First-principles data

When decohesion between adjacent (111) planes in rhodium aluminide (RhAl) in Pm-3m (cut between atomic planes 0.86 Å apart, with Al outermost on one side and Rh on the other) is calculated with RPBE on rescaled r²SCAN geometries (remark: not checked against measurements), the work of cleavage into two relaxed (1×1) surfaces is 4.04 J/m2, the sum of the unrelaxed surface energies of the two cleavage faces (γ1 + γ2) is 4.34 J/m2 and the critical stress σc for rigid cleavage, estimated at the r²SCAN peak-stress opening is 25.6 GPa.
When (0001) cleavage with H occupying interstitial sites on the fracture plane in elemental ruthenium (Ru) in P63/mmc (3.95 H per nm² or 1 per 4 primitive cells of the plane, neutral cell, cut between atomic planes 2.13 Å apart) is calculated with RPBE on rescaled r²SCAN geometries (remark: not checked against measurements), the relaxed work of separation W_sep (both surfaces combined) is 4.30 J/m2.
When decohesion at a (0001) layer of copper atoms substituting for cobalt in cobalt metal (Co) in P63/mmc (4.78 Cu per nm² or 1 per 4 primitive cells of the plane, neutral cell, cut between atomic planes 1.98 Å apart) is calculated with RPBE on rescaled PBEsol geometries (remark: not checked against measurements), the relaxed work of separation W_sep (both surfaces combined) is 3.51 J/m2.
When decohesion at a (111) layer of phosphorus atoms substituting for aluminum in aluminium (Al) in Fm-3m (3.63 P per nm² or 1 per 4 primitive cells of the plane, neutral cell, cut between atomic planes 2.30 Å apart) is calculated with RPBE on rescaled r²SCAN geometries (remark: not checked against measurements), the relaxed work of separation W_sep (both surfaces combined) is 1.041 J/m2.
We ran RPBE on rescaled r²SCAN geometries on decohesion at a (111) layer of silicon atoms substituting for rhodium in metallic rhodium (Rh) in Fm-3m (4.0 Si per nm² or 1 per 4 primitive cells of the plane, neutral cell, cut between atomic planes 2.19 Å apart) (remark: not checked against measurements) and found that its relaxed work of separation W_sep (both surfaces combined) is 3.41 J/m2.
When decohesion between adjacent (001) planes in moly disilicide (MoSi2) in I4/mmm (C11b structure, cut between atomic planes 1.33 Å apart, with Si outermost on both sides) is calculated with PBEsol on rescaled r²SCAN geometries (remark: not checked against measurements), the work of cleavage into two relaxed (1×1) surfaces is 5.27 J/m2, the sum of the unrelaxed surface energies of the two cleavage faces (γ1 + γ2) is 5.36 J/m2 and the critical stress σc for rigid cleavage, estimated at the r²SCAN peak-stress opening is 36.1 GPa.
When cleavage through a sheet of Bi on Cu sites in the (111) plane of Cu in Fm-3m (4.52 Bi per nm² or 1 per 4 primitive cells of the plane, neutral cell, cut between atomic planes 2.06 Å apart) is calculated with PBEsol on rescaled r²SCAN geometries (remark: not checked against measurements; the guests by themselves already part the crystal), the relaxed work of separation W_sep (both surfaces combined) is 1.041 J/m2.
When decohesion between adjacent (11-20) planes in beryllium (Be) in P63/mmc (with a stepped cut in a cell of 3.57 × 7.84 Å) is calculated with r²SCAN+rVV10 on r²SCAN geometries (remark: not checked against measurements), the relaxed work of separation W_sep for the lowest-energy structure found with r2SCAN (both surfaces combined) is 4.74 J/m2.